Simulation summary

Task: estimate the r2SCAN on HSE06 geometries result for a complex of a substitutional F impurity at the N site and a substitutional Li impurity at the Ga site ($\mathrm{F_{N}}$–$\mathrm{Li_{Ga}}$) in α-gallium(III) nitride (charge +1, spin 1/2, about Cs symmetry, nucleus: Ga with 4 N at 1.93 to 1.94 Å, 1.94 Å from the atom with the most spin).
Answer: ⁶⁹Ga quadrupolar coupling constant C$_Q$ 6.84 MHz and Voronoi spin population of the atom -0.005 electrons